Crystal  System  Functional  Remark  Thermochemical onset at 0 K [eV]
gas-phase dissociative attachment (e + WF₅(SH) → SH + WF₅⁻)  -  ωB97M-V//ωB97X-D3(BJ)  not checked against measurements; far from the other functionals  -0.18
gas-phase dissociative ionization e⁻ + InF3(py) → InF2(py)⁺ + F + 2 e⁻  py: pyridine  PBE0-D3(BJ)//ωB97X-D3(BJ)  not checked against measurements  11.52
process GaCl₂(PH₃)(g) + e⁻ → GaCl(PH₃)(g) + Cl⁺(g) + 2e⁻  -  CCSD(T)//ωB97X-D3(BJ)  not checked against measurements  15.18
the gas-phase dissociative ionization e⁻ + RuMeCl2 → RuMeCl + Cl⁺ + 2 e⁻  -  CCSD(T)//ωB97X-D3(BJ)  not checked against measurements; a ground state's spin is unsure  16.52